Relaxed structures from a DFT study of these cases:
- interstitial C in CoTi (Pm-3m)
- a neutral Co vacancy in CoTi (Pm-3m)
- C trapped at a vacancy of Co in CoTi (Pm-3m); C next to 2 Co and 4 Ti
- a neutral Ti vacancy in CoTi (Pm-3m); reconstructed, with one Co atom moved from its own site to a site of Ti
- C trapped at a vacancy of Ti in CoTi (Pm-3m); C next to 2 Co and 4 Ti, one Co atom moved from its own site to a site of Ti
- C migration by the interstitial mechanism in CoTi (Pm-3m)

They can include metastable forms, forms that only their symmetry keeps from distorting, and reference structures, such as a clean host or a free molecule. Many lattices were held, and may come from another functional. Learned potentials proposed many of the starting structures, and made any amorphous part.

A supercell (1 C, 54 Co and 53 Ti atoms), relaxed in r2SCAN:
108
Lattice="8.8517 0 8.8517 0 8.8517 8.8517 -8.8517 0 8.8517" pbc="T T T"
Co -2.941 0.007 2.96
Co 1.377 1.39 4.342
Ti -1.121 1.464 4.42
Co -2.875 0.04 5.875
Co -2.906 2.931 5.883
Co -0.079 3.111 6.05
Ti 1.533 1.551 7.01
Ti -4.415 1.459 7.365
Ti -1.422 1.472 7.36
Ti 4.4 1.513 7.356
Ti 1.48 4.447 7.399
Ti -1.511 4.459 7.41
Co -5.911 0.009 8.838
Co 0.031 0.024 8.844
Co 2.934 0.021 8.845
Co -2.969 2.917 8.827
Co 0.031 5.881 8.832
Co 2.943 5.898 8.848
Co -2.949 0.016 8.851
Co 5.876 0.019 8.86
Co -0.002 2.938 8.852
Co 5.895 2.931 8.938
Co 2.886 2.943 8.955
Ti -1.495 1.466 10.315
Ti 1.461 1.466 10.256
Ti 4.422 1.476 10.342
Ti 7.394 1.469 10.35
Ti -4.416 4.448 10.305
Ti -1.487 4.403 10.327
Ti 1.459 4.415 10.345
Ti 4.412 4.398 10.323
Ti -1.532 7.324 10.275
Ti 1.465 7.357 10.309
Ti -4.465 1.465 10.355
Ti -7.393 1.44 10.581
Co -5.897 3.092 11.637
Co -0.16 8.666 11.618
Co -2.99 2.95 11.731
Co -3 0.012 11.816
Co 2.946 0.001 11.805
Co -0.025 2.929 11.794
Co 2.926 2.942 11.833
Co 5.976 2.922 11.846
Co -5.918 5.895 11.825
Co -2.974 5.909 11.821
Co -0.008 5.886 11.806
Co 2.941 5.886 11.812
Co 5.9 5.898 11.814
Ti -1.572 1.448 13.25
Ti 1.458 7.62 13.244
Ti -4.9 1.532 13.335
Ti 1.462 1.462 13.266
Ti 4.515 1.472 13.277
Ti -4.45 4.405 13.316
Ti -1.489 4.425 13.263
Ti 4.436 4.413 13.263
Ti 7.426 4.413 13.275
Ti 1.465 4.483 13.272
Ti -4.43 7.39 13.281
Ti -1.458 7.394 13.273
Ti 4.388 7.401 13.268
Ti -7.313 4.081 13.357
Co 2.927 0.027 14.748
C -4.591 2.942 14.745
Co -2.65 2.896 14.699
Co 0.047 2.925 14.728
Co 2.915 2.938 14.741
Co 0.003 5.904 14.737
Co 2.926 5.891 14.733
Co 5.885 5.878 14.72
Co -5.967 5.996 14.749
Co -2.955 5.981 14.737
Co 5.862 8.783 14.751
Co -0.009 8.722 14.929
Co 2.959 8.685 14.891
Ti -1.49 1.461 16.229
Ti -4.496 4.376 16.178
Ti -1.52 4.4 16.206
Ti 1.448 4.413 16.217
Ti 4.405 4.404 16.206
Ti -7.393 7.393 16.219
Ti -4.439 7.371 16.202
Ti 7.364 7.377 16.207
Ti 1.465 1.469 16.288
Ti -1.506 7.349 16.26
Ti 1.467 7.362 16.257
Ti 4.437 7.354 16.253
Co -0.01 0.002 17.689
Co 0.002 2.932 17.712
Co 2.926 2.93 17.692
Co -3.001 5.856 17.66
Co -0.023 5.894 17.698
Co 2.937 5.883 17.688
Co 5.861 5.886 17.693
Ti -4.393 7.329 19.131
Ti -1.505 4.454 19.155
Ti 1.466 4.455 19.166
Ti -1.473 7.38 19.184
Ti 1.468 7.382 19.185
Ti 4.395 7.387 19.191
Co -0.004 3.127 20.539
Co -5.823 8.667 20.473
Co -0.012 8.837 20.641
Co 0.031 5.894 20.68
Ti 1.462 7.306 22.122
Ti -1.496 7.366 22.12
Co -0.002 5.905 23.593
Co -0.025 8.844 23.586

A supercell (1 C, 54 Co and 53 Ti atoms), relaxed in r2SCAN:
108
Lattice="8.8517 0 8.8517 0 8.8517 8.8517 -8.8517 0 8.8517" pbc="T T T"
Co 1.335 1.332 4.376
Ti -1.229 1.415 4.4
Co -2.965 0.015 5.891
Co 5.894 0.021 5.941
Co -0.249 3.032 5.907
Co 0.023 5.893 5.941
C 2.963 2.961 6.802
Ti 1.526 1.524 6.885
Ti -4.439 1.47 7.398
Ti -1.471 1.458 7.359
Ti 4.423 1.493 7.428
Ti -1.501 4.438 7.39
Ti 1.495 4.421 7.428
Co -0.038 2.929 8.815
Co 0.012 5.91 8.85
Co -5.915 0.037 8.937
Co -2.97 0.013 8.882
Co 5.912 0.01 8.85
Co -5.93 2.92 8.926
Co -2.974 2.913 8.86
Co 2.887 2.885 8.919
Ti 1.458 1.456 10.209
Ti -1.482 1.466 10.328
Ti 4.421 1.47 10.312
Ti 7.39 1.478 10.34
Ti -4.421 4.429 10.317
Ti -1.48 4.396 10.319
Ti 1.471 4.419 10.312
Ti 4.411 4.409 10.261
Ti -1.532 7.318 10.251
Ti 1.479 7.388 10.34
Ti -4.427 1.476 10.437
Ti -7.423 1.428 10.609
Co -0.18 8.671 11.57
Co -5.866 2.985 11.738
Co -2.925 0.01 11.847
Co 5.883 0.008 11.775
Co -0.003 2.92 11.774
Co 2.935 2.933 11.755
Co 5.955 2.945 11.804
Co -2.97 2.961 11.81
Co -5.888 5.88 11.811
Co -2.94 5.91 11.807
Co 0.01 5.881 11.775
Co 5.891 5.889 11.801
Co 2.946 5.953 11.804
Co -5.725 0.04 11.877
Ti 1.474 1.473 13.249
Ti 4.427 4.426 13.234
Ti -4.353 4.498 13.246
Ti -1.566 1.479 13.28
Ti 4.49 1.485 13.25
Ti -1.431 4.43 13.259
Ti 7.422 4.447 13.282
Ti 1.486 4.488 13.251
Ti -4.42 7.42 13.26
Ti -1.462 7.388 13.264
Ti 4.448 7.42 13.281
Ti 1.416 7.621 13.252
Ti -4.942 1.771 13.664
Ti -7.078 3.908 13.665
Co 0.022 0.02 14.747
Co 2.955 0.072 14.724
Co 2.949 2.948 14.717
Co 5.865 2.933 14.715
Co -2.74 2.975 14.713
Co 0.073 2.953 14.723
Co -2.922 5.929 14.736
Co 0.016 5.884 14.743
Co 2.934 5.864 14.715
Co 5.878 5.877 14.72
Co -5.876 6.11 14.713
Co 3.033 8.602 14.759
Co -0.175 8.674 14.94
Ti -4.472 4.379 16.071
Ti -1.459 1.488 16.231
Ti -1.47 4.407 16.231
Ti 1.472 4.411 16.25
Ti 4.402 4.4 16.217
Ti 4.44 7.349 16.242
Ti -7.361 7.391 16.231
Ti -4.443 7.381 16.231
Ti 1.459 7.378 16.211
Ti 7.383 7.381 16.21
Ti 1.483 1.482 16.301
Ti -1.525 7.325 16.283
Co 0.01 0.009 17.667
Co -2.919 2.973 17.714
Co -5.877 5.931 17.714
Co -2.979 5.871 17.698
Co 0.014 5.88 17.734
Co 2.915 5.877 17.712
Co 5.853 5.851 17.675
Co -0.003 8.847 17.705
Co 2.93 8.813 17.667
Co 0.039 2.934 17.788
Ti -1.47 4.434 19.189
Ti -4.416 7.38 19.188
Ti -1.479 7.371 19.212
Ti 1.468 7.369 19.18
Ti 4.397 7.371 19.171
Ti 1.478 4.423 19.289
Co 2.922 8.848 20.626
Co 0.043 3.127 20.731
Co 0.012 5.926 20.699
Co -0.008 8.843 20.664
Ti 1.48 7.285 22.132
Ti -1.465 7.385 22.16

A supercell (1 C, 54 Co and 53 Ti atoms), relaxed in r2SCAN:
108
Lattice="8.8517 0 8.8517 0 8.8517 8.8517 -8.8517 0 8.8517" pbc="T T T"
Co -2.9 0.002 2.957
Ti -1.113 1.465 4.417
Co 1.405 1.53 4.502
Co -2.862 0.019 5.803
Co -2.922 2.929 5.867
Co 5.834 0.042 5.992
Co -0.135 3.145 6.031
Ti 1.485 1.493 7.077
Ti -4.431 1.487 7.348
Ti -1.424 1.49 7.34
Ti 4.388 1.479 7.341
Ti 1.472 4.437 7.377
Ti -1.51 4.478 7.41
Co -2.946 0.027 8.451
Co -6.009 0.03 8.808
Co 0.089 0.028 8.818
Co 2.951 0.004 8.832
Co 0.02 2.94 8.844
Co 2.934 2.925 8.829
Co -2.958 3.024 8.829
Co 5.896 0.016 8.858
Co 5.905 2.911 8.854
Co 0.047 5.9 8.867
Co 2.952 5.882 8.852
Co -0.01 8.846 8.855
Ti -1.503 1.44 10.332
Ti -4.445 1.469 10.308
Ti 1.469 1.468 10.256
Ti 4.438 1.475 10.326
Ti 7.444 1.469 10.346
Ti -4.399 4.447 10.311
Ti -1.478 4.383 10.341
Ti 1.472 4.402 10.324
Ti 4.419 4.405 10.339
Ti -1.49 7.315 10.284
Ti 1.53 7.366 10.321
C -2.995 0.016 10.357
Ti -7.316 1.385 10.718
Co -5.856 3.069 11.7
Co -0.094 8.661 11.653
Co 0.113 0.009 11.824
Co 2.976 0.006 11.817
Co 2.941 2.923 11.805
Co 5.969 2.892 11.818
Co 0.002 2.951 11.803
Co 2.936 5.828 11.801
Co 5.89 5.765 11.797
Co -5.92 5.897 11.828
Co -2.956 5.917 11.834
Co 0.022 5.88 11.795
Co -2.998 3.002 11.855
Co -3.056 0.108 12.237
Ti 1.534 7.688 13.187
Ti -4.875 1.42 13.257
Ti -1.541 1.502 13.301
Ti 1.481 1.485 13.281
Ti 4.525 1.466 13.275
Ti -7.383 4.212 13.309
Ti -4.435 4.418 13.287
Ti -1.474 4.425 13.275
Ti 4.429 4.385 13.273
Ti 7.389 4.421 13.274
Ti 1.473 4.487 13.276
Ti -4.408 7.387 13.298
Ti -1.42 7.366 13.277
Ti 4.397 7.351 13.261
Co 2.921 0.008 14.742
Co 2.942 2.945 14.746
Co -5.91 5.923 14.741
Co 0.033 5.885 14.728
Co 2.94 5.872 14.732
Co 5.881 5.895 14.707
Co -0.002 0.008 14.755
Co -2.962 2.954 14.754
Co -0.003 2.962 14.759
Co -2.94 5.898 14.751
Co -5.765 3.129 14.852
Co 2.969 8.643 14.86
Co 0.014 8.65 14.855
Ti -1.483 1.475 16.236
Ti -1.461 4.406 16.226
Ti 1.479 4.408 16.226
Ti 4.41 4.412 16.215
Ti 1.48 7.329 16.236
Ti 4.444 7.337 16.249
Ti -7.386 7.383 16.224
Ti -4.434 7.398 16.239
Ti 7.373 7.394 16.203
Ti 1.459 1.483 16.31
Ti -4.396 4.459 16.261
Ti -1.482 7.337 16.259
Co 0.033 2.925 17.725
Co 2.926 2.955 17.721
Co -2.975 5.815 17.738
Co -0.002 5.894 17.725
Co 2.937 5.898 17.73
Co 5.881 5.917 17.701
Ti -1.487 4.45 19.157
Ti 1.479 4.424 19.171
Ti -4.44 7.412 19.21
Ti -1.541 7.416 19.213
Ti 1.446 7.386 19.185
Ti 4.409 7.382 19.198
Co -0.011 3.093 20.527
Co 0.015 5.903 20.677
Ti 1.47 7.329 22.131
Ti -1.509 7.407 22.115
Co -0.009 5.931 23.586
